| Formula | Space group | Case | observed | Method | Remark | Result |
|---|---|---|---|---|---|---|
| Ba$_{2}$F$_{6}$OTi | Cc | hole transport | - | HSE06 + spin-orbit coupling | - | thermopower at room temperature for a doping level of 1e+18 cm⁻³ 696 uV/K; thermopower at room temperature for a doping level of 1e+19 cm⁻³ 497 uV/K; thermopower at room temperature for a doping level of 1e+20 cm⁻³ 298 uV/K; thermopower at room temperature for a doping level of 1e+21 cm⁻³ 94 uV/K |
| strontium hexafluorogermanate (SrGeF$_{6}$) | Fm-3m | hole transport | - | HSE06 + spin-orbit coupling | The holes are so heavy that they may hop rather than move in bands, which the calculation assumes | thermopower at 900 K for a doping level of 1e+18 cm⁻³ 916 uV/K; thermopower at 900 K for a doping level of 1e+19 cm⁻³ 718 uV/K; thermopower at 900 K for a doping level of 1e+20 cm⁻³ 520 uV/K; thermopower at 900 K for a doping level of 1e+21 cm⁻³ 320 uV/K |
| potassium zirconate (K$_{2}$ZrO$_{3}$) | Pnma | absolute temperature 300 K | - | DFT (r2SCAN) | - | phonon frequency below which 50% of the heat is carried for a grain size of 100 nm 132 cm^-1; phonon frequency below which 90% of the heat is carried for a grain size of 100 nm 481 cm^-1 |
| GeSbSe | C2/m | - | - | r²SCAN and r²SCAN+rVV10 | - | highest infrared-active longitudinal optical mode frequency 284 cm^-1 |
| Ba$_{2}$La$_{2}$Mn$_{4}$O$_{11}$ | Cmmm | - | - | r²SCAN+U | - | first moment of the normalized phonon density of states 297 cm^-1; T$_{D}$ derived from the average phonon frequency 571 K; width of the largest phonon bandgap 0 cm^-1; phonon zero-point energy E$_{ZP}$ 55.3 meV per atom; specific heat at constant volume at 298 K 0.412 J/(g K) |
| molybdenum trioxide (MoO$_{3}$) | R3c | - | MoO3 (Pnma): electronic permittivity 5.31, refractive index 2.3 | hybrid DFT (HSE06) | - | high-frequency dielectric constant ε$_{∞}$ 4.81; optical index n 2.19; birefringence Δn 0.233; sub-bandgap reflectance 0.140; electronic polarizability volume 7.19 Å³ per formula unit |
| BaO$_{3}$ | Aea2 | - | - | DFT (r2SCAN) | - | root mean square displacement (RMSD) of Ba along the crystallographic a axis at 298 K 0.119 angstrom; b-axis RMS displacement of Ba at 298 K 0.108 angstrom; rms displacement of Ba along c at 298 K 0.111 angstrom; root mean square displacement (RMSD) of O along the crystallographic a axis at 298 K 0.138 angstrom; b-axis RMS displacement of O at 298 K 0.141 angstrom; rms displacement of O along c at 298 K 0.138 angstrom |
| CuMgO4V | Cmcm | - | - | r²SCAN + spin-orbit coupling | The undoped crystal's own electrons and holes change the coefficient by 10 μV/K or more up to 10¹⁸ per cm³ at 900 K, and the second set's often at heavier doping and lower temperature too. Those values hang on the gap, and on giving electrons and holes the same relaxation time. r2SCAN usually makes a gap too narrow. HSE06 gives these bands a gap of 2.62 eV | equilibrium electron-hole pair density of the undoped crystal at 600 K 3.8e+15 cm^-3; equilibrium electron-hole pair density of the undoped crystal at 900 K 5.3e+17 cm^-3 |